Compound; Symmetry; Case; Method; Remark; Result
Ni3Zn4; C2/m, #12; -; MACE-MPA-0 (machine-learned potential); without LO-TO splitting; ω_max(Γ) 254 cm⁻¹
BiGaN2; P3m1, #156; -; r²SCAN+rVV10; -; calculated E_gap 0.0 eV
ZrSSe; -; sheet; HSE06@PBE; doubtful; conduction band minimum below the vacuum level 4.7 eV
ordered Sc0.5Al0.5N; P4/mmm, #123; -; r2SCAN meta-GGA; -; atomic volume 10 Å³ per atom
Li4RhH4; I4/m, #87; -; optB88-vdW; -; density of states within about 0.2 eV of the Fermi energy 0.137 states/eV per atom
AgAl3; C2/m; +0.8% biaxial strain in the (001) plane; SevenNet-l3i5 (machine-learned potential); -; atomic volume 17 Å³ per atom
ordered Ge0.25Si0.75; P3m1, #156; -; HSE06 hybrid DFT; -; calculated E_gap 1.0 eV
B2NAs; P-3m1, #164; -; rev-vdW-DF2; -; atomic volume 10 Å³ per atom